First-principles data

freestanding (0001)-oriented α-Al2O3 (corundum structure, R-3c) film 7 cation layers thick, clean 2×2 slab cell, 1 La replacing Al per 78 Å² cell, dopants in the surface cation layer, indices w.r.t. the 4.8 × 4.8 × 13.0 Å cell / one-shot HSE06 on r2SCAN+rVV10 orbitals and geometries (remark: not checked against measurements) / solution energy (taking up hexagonal La2O3 and giving off corundum) -0.141 eV per La
unsupported 6-cation-layer ZrO2 (-111) slab cleaved from the monoclinic P21/c phase, 2 × H2O on each surface, 2 La replacing Zr with 1 O vacancy per 44 Å², dopants in the midplane layers / r2SCAN on r2SCAN+rVV10 geometries (remark: not checked against measurements) / La doping energy ΔE with uptake of La2O3 (hexagonal) and release of ZrO2 (monoclinic) 0.910 eV per La
unsupported (100) nanosheet comprising 6 cationic layers of orthorhombic Pca21-HfO2, polar axis c, 1×2 cell, bare, doped with 1 La for Hf and 1 F for O per 51 Å² cell, dopants in the middle layers / one-shot HSE06 on r2SCAN+rVV10 orbitals and geometries (remark: not checked against measurements) / La incorporation energy from hexagonal La2O3 and HF with monoclinic HfO2 and H2O formed -0.112 eV per La
a free-standing (101) film of 6 cation layers cut from anatase (I41/amd) TiO2, 2×1 cell, bare, doped with 1 La for Ti and 1 F for O per 39 Å² cell, dopants in the middle layers / LDA on r2SCAN+rVV10 geometries (remark: not checked against measurements) / solution energy (taking up hexagonal La2O3 and HF and giving off rutile TiO2 and H2O) 0.854 eV per La / vacuum-level step change abs(ΔE_vac(doped) − ΔE_vac(undoped)) 0.04 eV